DFT results

1. CrWNi10 (Cm): mBEEF N(E) within ~0.4 eV of EF 1.005 states/eV per atom, spin polarisation in the vicinity of the Fermi level -29.17 %, largest local spin magnetic moment μ_spin 2.195 μB
2. Na2TeF6 (P312): MS2 V/N 15 Å^3/atom
3. BiSc2LiO6 (R3): HSE06+BSE binding energy of the lowest zero-momentum exciton 0.897 eV, lowest bright exciton energy 3.133 eV, index of refraction at 589 nm (excitons included) 2.252
4. Al4Mn3 (I4/mmm): PET-OMat-S (machine-learned potential) E_f -0.2 eV/atom
5. Pd2AuBi4 (R-3m): PBEsol+DMFT maximum dynamically screened moment of a d shell in the paramagnetic state 0.007 μB, max. instantaneous d moment 0.690 μB, quasiparticle mass renormalization 1.007
6. Al2WTi2 (C2/m): BEEF-vdW V/N 16 Å^3/atom
7. Fe3Si2 (R-3m): MACE-MPA-0 (machine-learned potential) compression modulus 143 GPa
8. TiBa2O3F2 (P4/nmm): r²SCAN V/N 16 Å^3/atom
9. Zn3Mg4O7 (R-3m), ordering with R-3m symmetry, 43% of pairs unlike: r²SCAN calculated Eg^dir 3.557 eV
10. LiS (P63/mmc): HSE calculated Eg^dir 2.305 eV, reciprocal of the direction-averaged inverse hole effective mass 0.869 m0
11. Sb2SSe2 (C2/m), external pressure of 0.5 GPa: rev-vdW-DF2 (remark: doubtful) reciprocal of the direction-averaged inverse hole effective mass 0.337 m0
12. C16 CuAl2: r²SCAN-L calculated band-gap energy 0.0 eV; vs experimental value: band gap 0 eV (CuAl2 type, a metal, no gap)
13. PtPdRb2O4 (Amm2), (100) in-plane biaxial strain of +1.2%: r²SCAN largest O–ligand distance in the first coordination shell 1.972 angstrom, lattice strain perpendicular to the (100) planes -0.281 %
14. Sr3Sb2P (P-62m), [1-100]–[11-20] shear strain: +1.2%: HSE calculated band-gap energy 0.4 eV
15. Al2InTlPo4 (P4/nbm): HSE calculated band-gap energy 0.2 eV
16. InAlO3 (R3c), -0.5% biaxial strain in the (0001) plane: GGA-PBEsol V/N 10 Å^3/atom
17. ZrMnZn3Hg (R3m), +0.8% uniaxial strain along [0001]: MVS magnetic moment per atom 0.3 μB per atom
18. TiSnPb2O6 (Fm-3m): GGA-PBEsol me* 0.28 m0
19. Sn3CuAg8 (P3m1), external pressure of 1 GPa: r²SCAN+D3(BJ) (remark: doubtful: the k-mesh, or the interpolation on it, may be too coarse) unit-cell parameter a 3.023 angstrom, lattice parameter c 28.24 angstrom
20. Ca2ZnO3 (P-3m1): GGA-PBEsol unit-cell parameter a 3.281 angstrom, lattice parameter c 7.824 angstrom, mass density 4.405 g/cm3, mean nearest-neighbour distance 2.278 angstrom
21. Ni2CeP2 (I4/mmm), (100) in-plane biaxial strain of -1.6%: r²SCAN-L (remark: doubtful: the average over energy may be far from the value at the Fermi level itself, and can even change the other way) N(E) within ~0.2 eV of EF 1.006 states/eV per atom
22. PdMgBN (P4/nmm): r²SCAN V/N 12 Å^3/atom
23. Ru4LaCaGe4 (P4/mmm): HSEsol calculated band-gap energy 0.0 eV
24. NbTaO5 (Pm), (001) in-plane biaxial strain of +1.6%: PET-OMat-S (machine-learned potential) V/N 15 Å^3/atom